DFT results

[hybrid DFT (HSE06)] Ga3AlP4 in P-43m, #215, boron substitutional on phosphorus (B_P), an ordered alloy: dNN(B–Ga) at q = 0 = 2.12 angstrom, B displacement from the ideal lattice site, charge state 0 = 0.08 angstrom, dNN(B–Ga) at q = -1 = 2.09 angstrom, B displacement from the ideal lattice site, charge state -1 = 0.09 angstrom, dNN(B–Ga) at q = -2 = 2.06 angstrom, B displacement from the ideal lattice site, charge state -2 = 0.02 angstrom